First-principles data

When the (010) surface of In2B2PAs3 in Cm (9.3 Å film) is calculated with SCAN+rVV10 (remark: doubtful: it includes the strain energy of another functional's geometry), the specific surface energy is 0.4 J/m2. When the (100) facet of NaNiO₂ (sodium nickel oxide) in Pmmn (d_slab = 11.2 Å) is calculated with r2SCAN+rVV10, the work function is 4.2 eV. We ran PET-OMAD-S (machine-learned potential) on the (100) surface of Rh2Pt in I4/mmm (9.5 Å film) and found that its specific surface energy is 2.5 J/m2. When the (110) surface of MgHfPtZn in F-43m (9.1 Å film) is calculated with r2SCAN+D3(BJ)+SOC (remark: doubtful: it includes the strain energy of another functional's geometry), the specific surface energy is 1.9 J/m2. We ran HSE06 on Li₂ZnGeS₄ in C2 and found that its median energy of optical transitions is 7.553 eV. When a tantalum-on-niobium substitution (Ta_Nb) in NbWV₂S₈ in P3m1 (1/4 substitution) is calculated with r2SCAN+D3(BJ), the unit cell dimension a is 3.214 Å, the unit-cell edge length c is 24.32 Å, the mean distance between the dopant and its 6 nearest neighbours is 2.439 Å and the lattice volume change on a per-atom basis is -0.009 %. When a neutral zinc-on-sulfur antisite defect (Zn_S) (next to 1 Cd, 2 Hg and 1 Zn) in CdHgZnS₃ in Pmm2 (24-atom simulation cell) is calculated with HSE06, the calculated largest spacing between adjacent energy levels near the Fermi level is 0.937 eV. We ran r2SCAN on the (101̄1) facet of hexagonal gadolinium oxysulfide in P3̄m1 (d_slab = 5.9 Å) and found that its highest spin magnetic moment among all atomic sites is 6.913 μB. We ran MS1 on the (100) facet of InAu₃Sn in Pmmn (d_slab = 3.7 Å) and found that its calculated VBM–CBM gap is 0.0 eV. We ran HISS on a hafnium-on-scandium substitution (Hf_Sc) in CaMgScIn in F4̄3m (1/8 substitution) and found that its DOS near EF (about ±0.4 eV) is 0.478 states/eV per atom. When the (100) facet of Mg₂CdS₂Se in Cmc2₁ (d_slab = 18.5 Å) is calculated with PBEsol, the EA is 3.8 eV. We ran r2SCAN on a neutral vacancy on the scandium sublattice (V_Sc) in ScRu₂P₂ in I4/mmm (vs. pure elements, 25 atoms/cell) and found that its defect formation energy is 3.1 eV. When the (101̄0) facet of Sr₂MgNiIn₆ in P3̄m1 (d_slab = 6.0 Å) is calculated with r2SCAN (remark: doubtful), the DOS near EF (about ±0.2 eV) is 0.609 states/eV per atom. We ran r2SCAN on Sc₅Pb₃ in P6₃/mcm and found that its DOS near EF (about ±0.4 eV) is 0.680 states/eV per atom. We ran PBEsol on the (100) facet of NdScO₃ (neodymium scandate) in Pnma (d_slab = 5.7 Å) and found that its average nearest-neighbor distance is 2.051 Å, its extent of the slab's atomic coordinates along the surface normal is 4.627 Å and its minimum distance between any two atoms is 1.968 Å. We ran r2SCAN on MnPd3 in P63/mmc and found that its unit cell dimension a is 5.540 Å and its unit-cell edge length c is 4.494 Å. When NbRhPtCu in I4̄m2 is calculated with PET-MAD-S 1.6 (machine-learned potential), the formation enthalpy is -0.5 eV atom⁻¹. We ran optB88-vdW on a sulfur-on-oxygen substitution (S_O) (site 3 of 4) in gamma-yttrium disilicate (with 3.57% sulfur) and found that its calculated largest spacing between adjacent energy levels near the Fermi level is 4.607 eV and its calculated energy gap between occupied and unoccupied states is 4.607 eV. When the (110) facet of CsMoO₃ in P2₁/m (d_slab = 8.0 Å) is calculated with LDA, the calculated VBM–CBM gap is 0.5 eV. We ran evGW@r2SCAN on a tantalum-on-indium substitution (Ta_In) in In₂Si₂O₇ (indium disilicate) in C2/m (1/6 substitution) and found that its calculated energy gap between occupied and unoccupied states is 3.359 eV. When a lead-on-niobium substitution (Pb_Nb) (14-fold site) in Ta₄Nb₃V in P4/mmm (1/12 substitution) is calculated with LDA, the DOS near EF (about ±0.4 eV) is 1.263 states/eV per atom. We ran PET-MAD-S 1.6 (machine-learned potential) on the (110) facet of La₃AuGa₂ in P4/mmm (d_slab = 10.6 Å) and found that its specific surface energy is 0.8 J/m2. We ran r2SCAN on the (001) facet of Zr₅Se₄ in I4/m (d_slab = 3.6 Å) and found that its calculated VBM–CBM gap is 0.2 eV. When LaZnPO (P4/nmm) is measured, the band gap is 1.5 eV (approximate). When LaZnPO in P4/nmm is calculated with AM05, the calculated VBM–CBM gap is 0.7 eV. When the (100) surface of Cs2PbCl2At2 in I4/mmm (11.3 Å film) is calculated with HSEsol, the VBM depth below vacuum is 5.8 eV. When a silicon-on-carbon substitution (Si_C) in Ti₄NbC₄ in I4/m (1/16 substitution) is calculated with HISS, the DOS near EF (about ±0.4 eV) is 0.279 states/eV per atom. We ran LDA on Ag₂HgBr₄ (silver tetrabromomercurate) in I4̄ and found that its average volume per atom is 28 Å³ per atom. When Ba₂Au₆Tl₃In₃ in Pm is calculated with r2SCAN+D3(BJ)-ATM, the formation enthalpy is -0.5 eV atom⁻¹. We ran HSE06 on P substituting for Te (site 1 of 2) in Mg2Cd2SeTe3 in Pmm2 (1 in 12) and found that its calculated largest spacing between adjacent energy levels near the Fermi level is 2.023 eV and its calculated energy gap between occupied and unoccupied states is 0.000 eV. We ran HSE06 on the (112̄0) facet of Y₂Ni₂Te in P6̄m2 (d_slab = 6.0 Å) and found that its calculated VBM–CBM gap is 0.0 eV. When Sn substituting for Sb in VSbO5 in C2/c (1 in 4) is calculated with r2SCAN, the unit cell dimension a is 7.271 Å, the b is 8.509 Å, the unit-cell edge length c is 7.327 Å, the mean distance between the dopant and its 6 nearest neighbours is 2.040 Å and the lattice volume change on a per-atom basis is 1.681 %. We ran r2SCAN on the (001) facet of ZrTa₅Ru₆ in P2/m (d_slab = 13.6 Å) and found that its average nearest-neighbor distance is 2.672 Å, its extent of the slab's atomic coordinates along the surface normal is 11.46 Å and its minimum distance between any two atoms is 2.568 Å.